Calculated properties

## rhombohedral Bi2 Ca1 O6 Sn1 (R3)
DFT-PBEsol results
bulk elastic modulus: 93 GPa